Calculated properties

crystal  case  theory  workfunction [eV]
Ti2Co  (001) film, about 10 Å thick ({100} on the underlying cubic axes), with V for the outermost Ti  PBEsol+SOC  3.77